formula  symmetry  system  functional  remark  result
SiMe3(NMe2) adsorbed on hydroxylated anatase TiO2(001), with 4.7 terminal OH per nm²  -  coverage 0.78 per nm², reacted: SiC5H16N (with H from the surface, unbound)  RPBE-D3//r2SCAN+rVV10  not checked against measurements; the real surface's reconstruction is left out; other products may be lower  adsorption energy of the reacted state relative to the gas-phase molecule (negative if exothermic) -1.39 eV
bixbyite dysprosia  -  Y_Dy, substitutional site 8a, coordination number 6 with O ligands, mean bond length at the site 2.28 Å  DFT-HSE06  this charge state isn't settled  closest yttrium–oxygen distance, charge state +2 2.14 angstrom; Y displacement from the ideal lattice site, charge state +2 0.33 angstrom; closest yttrium–oxygen distance, charge state 0 2.26 angstrom; Y displacement from the ideal lattice site, charge state 0 0.00 angstrom
a (100) superlattice of anatase TiO2 and ZrO2  -  2 and 1 cation planes in turn, stress-free, space group C2/m, the ideal anatase cell's axes  r2SCAN+rVV10  this method missed its lab check  a-axis soft-mode frequency 158 cm-1; soft-mode wavenumber along b 59 cm-1; soft phonon frequency for polarization along c 290 cm-1; ratio of the soft-mode dielectric strength to the ionic permittivity along a 0.22; fraction of the b-axis ionic permittivity due to the soft mode 0.24; soft-mode fraction of the ionic dielectric tensor component ε_ion,cc 0.69
F/Cu(110) with 1.4 F atoms nm⁻² adsorbed on the originally clean surface  -  reaction 1/2 F2(g) → F(surface), 0.72 nm² supercell  r2SCAN+rVV10  this method missed its lab check  mean reaction energy between zero coverage and this coverage -3.47 eV
orthorhombic Pca2_1 HfO2 with Gd and Ce on 12.5% and 6.25% of the cation sites and compensating V_O on 3.12% of the O sites  -  zero stress, single Hf26Gd4Ce2O62 SQS, single domain, axis 1 ∥ long axis, axis 3 ∥ P (fluorite reference)  r2SCAN+rVV10  not checked against measurements; the polar phase is strongly distorted  stiffness coefficient C11 364 GPa; stiffness coefficient C22 407 GPa; stiffness coefficient C33 396 GPa; stiffness coefficient C23 139 GPa; stiffness coefficient C13 117 GPa; stiffness coefficient C12 136 GPa
Sr-doped anatase TiO2 with 2 Sr substituting for Ti and 2 oxygen vacancies per 8 formula units  -  energetically most favorable arrangement found, stress-free cell (P-1)  DFT-PBEsol  not checked against measurements; the anatase cell is probably only metastable; the anatase cell is partly reconstructed  frequency of the lowest optical mode at Γ in the 22-atom cell without LO-TO splitting 43 cm-1; frequency of the hardest optical Γ mode in the 22-atom cell with no LO-TO correction 911 cm-1
monoclinic (P21/c) Hf0.5Zr0.5O2 with Ga on 6.25% of the cation sites and compensating vacancies on 1.56% of the O sites  -  clamped to the polar phase's (001) plane at +1% biaxial strain, in its own lowest orientation, one quasi-random Hf15Zr15Ga2O63 cell  r2SCAN+rVV10  -  cell volume normalised by the number of cation sites 34.24 Å3; mean biaxial stress (tension positive) -3.7 GPa
Si(100)-(2×1), with one H on each dimer atom  -  etch step (*Si)2(*SiH)SiH + H(g) → (*Si)(*SiH)SiH2 + *Si• (H• breaking the Si-Si back bond), 1.18 nm² cell  r2SCAN+rVV10  this method missed its lab check on barriers; no saddle was found; semilocal DFT tends to lower or remove radicals' barriers  Ea from the initial state of the path 0.00 eV
a-InZnO (In:Zn = 1:1)  -  In atom (bonded to 5 O at 2.00 to 2.30 Å), defect-free, melt-quenched sample 1  HSE06 on r2SCAN geometries  such values missed their lab check, which had only other elements; a learned potential made the glass  ¹¹⁵In quadrupolar coupling constant C_Q -310 MHz
titanium carbide (TiC)  Fm-3m  vacancy-assisted tungsten migration, substituting for Ti, as a complex with a vacant Ti site  DFT-r2SCAN  not checked against measurements; a lower, disordered structure isn't counted; a lower path may be missing; activation energies built on it missed their lab check  3D migration barrier 5.42 eV; highest transition-state energy among the impurity hops, referenced to the ground-state impurity–vacancy complex 5.37 eV
substitutional Pt at a lattice site 4.5 Å below the stepped Rh(211) surface  -  -  rev-vdW-DF2  -  Pt height above the topmost atoms of the clean surface -4.54 angstrom; off-site displacement of Pt 0.01 angstrom; distance from the platinum atom to its nearest rhodium neighbor 2.69 angstrom; Bader charge of the platinum atom -0.27 e; largest shift in a host atom's position 0.02 angstrom
CNH2(a) → NH2(a) + C(a), RhAl(110), Al/Rh termination  -  -  harmonic transition-state theory on rev-vdW-DF2  this method missed its lab check on barriers  log10 kf(200 °C) in s⁻¹ -3.9; log10 kf(300 °C) in s⁻¹ -0.9; log10 kf(400 °C) in s⁻¹ 1.2; 300 °C reverse rate constant per site at unit coverages, log10(k/s⁻¹) 7.1
N substituting for one Si atom at a depth of 0.6 Å in Si-terminated C54 TiSi2(111)  -  lattice parameters a < b < c, N moves off the lattice site on relaxation  rev-vdW-DF2  the clean surface is partly reconstructed; metastable, as a structure with a displaced host atom lies lower  N height above the topmost atoms of the clean surface -0.35 angstrom; off-site displacement of N 1.16 angstrom; distance from the nitrogen atom to its nearest silicon neighbor 1.75 angstrom; distance from the nitrogen atom to its nearest titanium neighbor 1.88 angstrom; Bader charge of the nitrogen atom -1.62 e; largest shift in a host atom's position 0.91 angstrom
amorphous phase of In-Ga-Zn-O with 1:3:2 cation stoichiometry  -  Zn atom (bonded to 4 O; 2.36 Å from the defect) at an O vacancy holding one H (charge -1; as H on metal; the missing O was bonded to 3 Ga; nearest metals Ga at 1.4 Å, In at 2.1 Å, Zn at 2.4 Å, Ga at 3.3 Å and Ga at 3.4 Å)  DFT-r2SCAN  such values missed their lab check; a learned potential made the glass; metals trap two of the electrons, and in HSE06 such forms are almost never as stable as charge +1  ⁶⁷Zn quadrupolar coupling constant C_Q -18.3 MHz; quadrupolar asymmetry 0.54
Hf0.5Zr0.5O2:Ge (Pca2₁, Ge on 6.25% of cation sites)  -  (001) epitaxial film, 0% biaxial strain, alloy modeled by one Hf15Zr15Ge2O64 SQS, polarization reversal of 32 formula units along the lowest path found without constraints  HSE06 on r2SCAN+rVV10 geometries  -  computed bandgap (at the transition state) 5.83 eV
a-InZnO (In:Zn = 1:2)  -  O atom (bonded to 1 In and 2 Zn; 2.53 Å from the defect) at an O vacancy holding two H (charge 0; as two H on metals; the missing O was bonded to 4 In; nearest metals In at 2.3 Å, In at 2.6 Å, In at 2.6 Å, In at 2.8 Å and Zn at 3.0 Å)  LAK on r2SCAN geometries  such values missed their lab check; a learned potential made the glass  ¹⁷O NMR quadrupolar coupling parameter C_Q 3.87 MHz
diamond-cubic germanium  Fd-3m  Zn_Ge, at the measured lattice, charge -2, atom: Ge with 1 Zn at 2.38 Å and 3 Ge at 2.44 Å, 2.4 Å from the defect  DFT-r2SCAN  -  ground-state partial charge on germanium from Bader analysis -0.05 e; change in Ge Bader charge relative to the perfect crystal -0.05 e
clean (110) facet of Mo  -  MoCl5 adsorbed on a full inhibitor layer of trimethoxy(propyl)silane (bound by Si(nPr)(OMe)3 → SiC5H13O2* + CH2O* + ½ H2; 2.0 per nm²), less one molecule per cell,, at a gas pressure of 10 Pa, in a 1.54 nm² simulation cell  transition-state theory on r2SCAN+rVV10  not checked against measurements; with estimated vibrations  log10 of the equilibrium fractional coverage of the molecular (non-dissociated) precursor state at 400 °C, ignoring its reactions 0.0
gas-phase reaction TiBr4 + H2 → TiHBr3 + HBr  -  -  r2SCAN-D4//PBE0-D3(BJ)  not checked against measurements  298 K reaction enthalpy 182.5 kJ mol⁻¹
4H-silicon carbide  P63mc  diffusion of carbon-site boron via carbon vacancies, path: the lowest for long-range travel within one plane, charge +1  DFT-HSE06  a rival form or path lies close; not checked against measurements  pressure derivative of the migration barrier, dE_m/dP 2.3 Å3; slope of migration energy vs. tensile biaxial strain in the (001) plane -76 meV/%; minimum strain derivative of the migration barrier over orientations, uniaxial stress along [100] (tensile strain positive) -186 meV/%; highest change in migration barrier per unit tensile strain over all orientations, uniaxial stress along [100] 148 meV/%
AlN(10-10) slab, initially bare, with H surface coverage of 6.5 atoms per square nanometre  -  0.93 nm² supercell  r2SCAN+rVV10  -  average Bader charge, before surface modification, on surface N atoms that receive 1 added H -2.42 e; post-modification mean Bader charge of surface N bound to 1 added H -2.06 e; initial mean bond distance to back-bonded Al neighbors, intact bonds, for surface N that takes up 1 added H 1.804 angstrom; post-modification average N–Al back-bond distance (unbroken bonds) at surface N sites with 1 added H 1.893 angstrom
amorphous phase of In-Ga-Zn-O with 1:1:2 cation stoichiometry  -  O atom (neighbours Zn at 1.98 Å (which has 4 O), Zn at 2.01 Å (4 O), Zn at 2.12 Å (4 O), In at 2.25 Å (5 O); 2.31 Å from the defect) at interstitial H (charge 0; as H on metal; nearest metals Zn at 1.8 Å, Zn at 2.4 Å, Zn at 2.4 Å, Zn at 2.7 Å and Zn at 3.1 Å)  LAK on r2SCAN geometries  a learned potential made the glass; this form is never the stable one in HSE06  ¹⁷O Fermi contact term -53.0 MHz; principal value of A(¹⁷O) with the smallest magnitude -29.0 MHz; ¹⁷O HFC tensor principal value of intermediate magnitude -29.0 MHz; ¹⁷O hyperfine principal value (largest in magnitude) -102 MHz
amorphous SiO2 with 4.1 OH per nm², carrying the product of O-H* + MoOF4 → O-MoOF3* + HF  -  reaction MoOF3* + H2 → MoHOF2* + HF, at a gas pressure of 10 Pa, in a 1.45 nm² simulation cell  transition-state theory on r2SCAN+rVV10  not checked against measurements; one patch of a glass that a learned potential made; the slab has a lower form  log10 of the site-normalized net reaction rate in s⁻¹ at 150 °C, with competing channels neglected -17.4; log10 of the site-normalized net reaction rate in s⁻¹ at 250 °C, with competing channels neglected -13.6; log10 of the site-normalized net reaction rate in s⁻¹ at 350 °C, with competing channels neglected -11.1; log10 of the site-normalized net reaction rate in s⁻¹ at 450 °C, with competing channels neglected -9.2
amorphous InGaZnO4 generated with a cooling rate of 270 K/ps  -  O atom (bonded to 1 In, 1 Ga and 1 Zn; to 1 In, 1 Ga and 2 Zn without the defect; 3.05 Å from the defect) at an O vacancy (charge +2; the missing O was bonded to 1 In and 2 Zn; nearest metals Zn at 1.9 Å, Zn at 2.3 Å, In at 2.4 Å, Zn at 3.3 Å and In at 3.3 Å)  HSE06 on r2SCAN geometries  such values missed their lab check; a learned potential made the glass  ¹⁷O NMR quadrupolar coupling parameter C_Q -5.36 MHz
amorphous In-Ga oxide (In:Ga = 2:1)  -  In atom (bonded to 5 O; 3.10 Å from the defect) at interstitial H (charge +1; as a hydroxyl; nearest metals Ga at 2.5 Å, Ga at 2.6 Å, In at 2.7 Å, In at 2.8 Å and In at 2.9 Å)  HSE06 on r2SCAN geometries  such values missed their lab check, which had only other elements; a learned potential made the glass  ¹¹⁵In quadrupolar coupling constant C_Q -311 MHz
monoclinic HfO2  P21/c  S on O's site next to interstitial H, charge +3, at a 3-fold site of O, C1 symmetry, local vibrational mode: the highest of 2, mainly a stretch of O-H  PBEsol at r2SCAN's lattice  -  harmonic vibrational frequency 3260 cm-1
tetragonal P42/nmc phase of HfO2 with P substituting on 12.5% of the cation sublattice, charge-balanced by vacancies on 3.12% of the cation sites  -  stress-free, Hf27P4O64 SQS supercell, one configuration  r2SCAN+rVV10  the tetragonal cell is distorted, and is tetragonal only on average  effective coordination number of phosphorus 4.0; average bond length of P 1.556 angstrom; effective coordination number of hafnium 6.1; average bond length of Hf 2.107 angstrom; effective coordination number of oxygen 2.6; average bond length of O 1.963 angstrom
substitutional Ir on the Ta site in amorphous Ru50Ta50  -  average over sites  PBEsol on r2SCAN geometries  not checked against measurements; a learned potential made the glass; only 2 sites gave a value; sites were chosen for an easy hop of the host's atom  Em into a neighbouring V_Ta 1.63 eV
the reaction CH3Cl* → CH3* + Cl* on Si-terminated CoSi2(111)  -  -  RPBE//rev-vdW-DF2  not checked against measurements  reaction energy at infinite separation of the adsorbed species -1.12 eV
elementary step CH3CHC* + * → CH2CHC* + H* on Al3Ti(110) with Al termination  -  -  r2SCAN+rVV10//rev-vdW-DF2  the same calculation in rev-vdW-DF2 missed its lab check  barrier height from the adsorbed reactant to the transition state 1.45 eV
a free-standing (011) film of 6 cation layers cut from polar orthorhombic (Pca21) Hf0.5Zr0.5O2  -  polar axis c, Hf and Zr in alternate planes, with 1 × (OH⁻ added on the positive face and H⁺ added on the negative face) per 37 Å² cell  HSE06 on r2SCAN+rVV10 geometries  not checked against measurements; sensitive to the arrangement of H; the k-mesh can miss a band edge  E_vac − E_CBM(bulk) at the positive polar face 2.40 eV; electron affinity from the bulk CBM at the negative polar surface 1.15 eV
[1-210] symmetric tilt grain boundary with boundary plane (10-13) in hcp Re  -  -  LAK + Landauer transport  the same calculation in r2SCAN missed its lab check  specific resistance 0.611 fΩ m²; mean electron reflection probability 44.7 %; ballistic Landauer conductance per unit area 0.7312 ×10¹⁵ S/m²